Computed values

formula & space group & theory & remark & E$_f$ [eV/atom] \\
\hline
MgHfIr$_2$ intermetallic & P4/mmm, no. 123 & optB86b-vdW & doubtful: it includes the strain energy of another functional's geometry & -0.83 \\
KCN$_6$O$_2$ & P-1, no. 2 & DFT (r2SCAN) & - & -0.01 \\
ordered K$_{0.2}$Na$_{0.8}$I & I4/mmm, no. 139 & PET-MAD-S 1.6+D3(BJ) (machine-learned potential) & - & -1.72 \\
PdPS & P213 & DFT (r2SCAN) & doubtful: it includes the strain energy of another functional's geometry & -0.43 \\
As$_2$PS$_6$ & P-31m, no. 162 & PBEsol+D3(BJ) & - & -0.23 \\
CuNi$_5$Sb$_2$ (copper nickel antimonide) & I4/mmm, no. 139 & DFT-LDA & doubtful: it includes the strain energy of another functional's geometry & -0.01 \\
Ag$_2$In$_3$Sn$_2$ intermetallic & C2/m, no. 12 & PET-OMat-S (machine-learned potential) & - & 0.03 \\
CaYSeS & R3m & MACE-MPA-0 (machine-learned potential) & - & -1.97 \\
Ni2Sn3 & R-3c & BLYP & doubtful: it includes the strain energy of another functional's geometry & 0.01 \\
TaAg$_2$Pt$_2$ intermetallic & Cm, no. 8 & SevenNet-0 (machine-learned potential) & - & -0.24 \\
CaPdCuGa intermetallic & R3m, no. 160 & DFT (PBEsol) & - & -0.48 \\
NaNdSe2 & R-3m & DFT (PBEsol) & - & -1.64 \\
Rb$_2$OsO$_4$ (rubidium osmium oxide) & I-42m, no. 121 & MS2 & doubtful: it includes the strain energy of another functional's geometry & -1.34 \\
CdWSe$_4$ (cadmium tungsten selenide) & Pnc2, no. 30 & DFT (PBEsol) & - & -0.17 \\
Nb$_2$VGa$_3$F$_{18}$ (niobium vanadium gallium fluoride) & P-1, no. 2 & DFT (PBEsol) & - & -2.67 \\
La3IrSn3Ge2 & P-62m & BLYP & doubtful: it includes the strain energy of another functional's geometry & -0.55 \\